DFT results

Calculations on MgZn2Cr3O8 [R-3m] with r²SCAN yield a site-averaged Cr spin moment (incl. induced contributions) of 2.66 μ_B.